{"compound": "CaMg11Pd", "space_group": "P-1", "system": "neutral Mg vacancy (next to 2 Ca, 9 Mg and 1 Pd), 26-atom cell", "method": "AM05", "D(E) averaged from about 0.4 eV below to about 0.4 eV above EF [states/eV per atom]": 0.504}
{"compound": "rock-salt SrO", "space_group": "Fm-3m", "system": "V substituting for Sr, 1 in 16", "method": "DFT-HSE06", "calculated electronic gap between occupied and empty levels [eV]": 2.622, "total spin magnetic moment of the cell [μB]": 3, "largest atomic spin magnetic moment [μB]": 2.629}
{"compound": "hexagonal Ba4Rh2AuZn", "space_group": "No. 187", "system": "Zn_Au^{0}, supercell of 32 atoms", "method": "DFT-HSE06", "D(E) averaged from about 0.4 eV below to about 0.4 eV above EF [states/eV per atom]": 0.591}
{"compound": "Chevrel-phase YMo6Se8", "system": "Br_Se (next to 3 Mo and 1 Y), 1/16 substitution", "method": "HISS", "D(E) averaged from about 0.4 eV below to about 0.4 eV above EF [states/eV per atom]": 0.233}
{"compound": "Rb2TaF2Br4", "space_group": "C2/m", "system": "(110) surface, 5.9 Å film", "method": "DFT-HSE06", "vacuum work function [eV]": 3.78}
{"compound": "tetragonal AgCu3 (110)", "space_group": "No. 123", "system": "d_slab = 9.5 Å", "method": "DFT-PBEsol", "D(E) averaged from about 0.2 eV below to about 0.2 eV above EF [states/eV per atom]": 0.262}
{"compound": "orthorhombic Zr2CuSi4 (001)", "space_group": "No. 63", "system": "d_slab = 9.2 Å", "method": "r²SCAN+D3(BJ)-ATM", "D(E) averaged from about 0.2 eV below to about 0.2 eV above EF [states/eV per atom]": 0.431}
{"compound": "trigonal Cr2NbMoN4 (11-20)", "space_group": "No. 156", "system": "d_slab = 7.0 Å", "method": "DFT-HSE06", "calculated band-gap energy [eV]": 0.00}